{"compound": "gaseous VO(OH)2⁻", "system": "triplet, anion of: dihydroxooxovanadium", "method": "ωB97X-D3(BJ)", "minimum center–ligand bond length r(V–O) [angstrom]": 1.629, "longest center-to-ligand V–O distance [angstrom]": 1.917, "smallest ∠(O–V–O) [deg]": 114, "largest O–V–O bond angle [deg]": 123}
{"compound": "gaseous VO(OiPr)⁺", "system": "doublet, cation of: isopropoxooxovanadium", "method": "ωB97X-D3(BJ)", "minimum center–ligand bond length r(V–O) [angstrom]": 1.536, "longest center-to-ligand V–O distance [angstrom]": 1.696, "∠O–V–O [deg]": 119}